O vacancy with 2 N in place of 2 O beside it near the interface of amorphous Al2O3 on monolayer MoS2, depth in a-Al2O3 = 1.5 Å, relative to interface 1
functional: HSE06+D3(BJ)
remark: one site in one model
integrated spin density in charge state +2: 0.00 μ_B